Computed values

- NH3 adsorbed on the Si-terminated (112) surface of tetragonal MoSi2: detailed balance with unit sticking on rev-vdW-DF2 (remark: this method missed its lab check on binding energies) lg(k_des/s⁻¹) at T = 200 °C 6.5, lg(k_des/s⁻¹) at T = 300 °C 8.0, lg(k_des/s⁻¹) at T = 400 °C 9.0
- CH3CHNCH3 adsorbed on Cu(111): detailed balance with unit sticking on optB88-vdW//rev-vdW-DF2 (remark: the same calculation in rev-vdW-DF2 missed its lab check on binding energies) lg(k_des/s⁻¹) at T = 200 °C 8.6, lg(k_des/s⁻¹) at T = 300 °C 9.9, lg(k_des/s⁻¹) at T = 400 °C 10.8
- CH3CHCH2 adsorbed on Ni-terminated δ-Ni2Si(100) (axes b < a < c): detailed balance with unit sticking on rev-vdW-DF2 (remark: this method missed its lab check on binding energies) lg(k_des/s⁻¹) at T = 200 °C 3.0, lg(k_des/s⁻¹) at T = 300 °C 5.4, lg(k_des/s⁻¹) at T = 400 °C 7.0
- cyclo-CH(CH2CH3)CH2CH2CH2CH2 adsorbed on Ru(10-11): detailed balance with unit sticking on r2SCAN+rVV10//rev-vdW-DF2 (remark: the same calculation in rev-vdW-DF2 missed its lab check on binding energies) lg(k_des/s⁻¹) at T = 200 °C 4.7, lg(k_des/s⁻¹) at T = 300 °C 6.8, lg(k_des/s⁻¹) at T = 400 °C 8.2
- Al(N(CH3)2)(CH3)2 adsorbed on Mo(321): detailed balance with unit sticking on rev-vdW-DF2 (remark: this method missed its lab check on binding energies; some starts fell apart, so it may be short-lived) lg(k_des/s⁻¹) at T = 200 °C -12.4, lg(k_des/s⁻¹) at T = 300 °C -6.9, lg(k_des/s⁻¹) at T = 400 °C -3.1
- CH4 adsorbed on Co(0001): detailed balance with unit sticking on r2SCAN+rVV10//rev-vdW-DF2 (remark: the same calculation in rev-vdW-DF2 missed its lab check on binding energies) lg(k_des/s⁻¹) at T = 200 °C 11.1, lg(k_des/s⁻¹) at T = 300 °C 11.2, lg(k_des/s⁻¹) at T = 400 °C 11.2
- Si2Cl6 adsorbed on the Si-terminated Mo3Si(110) surface: detailed balance with unit sticking on optB88-vdW//rev-vdW-DF2 (remark: the same calculation in rev-vdW-DF2 missed its lab check on binding energies) lg(k_des/s⁻¹) at T = 200 °C 10.0, lg(k_des/s⁻¹) at T = 300 °C 11.2, lg(k_des/s⁻¹) at T = 400 °C 12.0
- CH3CH(CH3)OH adsorbed on Rh(111): detailed balance with unit sticking on r2SCAN+rVV10//rev-vdW-DF2 (remark: the same calculation in rev-vdW-DF2 missed its lab check on binding energies; the slab's lower magnetic state isn't used) lg(k_des/s⁻¹) at T = 200 °C 6.1, lg(k_des/s⁻¹) at T = 300 °C 7.9, lg(k_des/s⁻¹) at T = 400 °C 9.1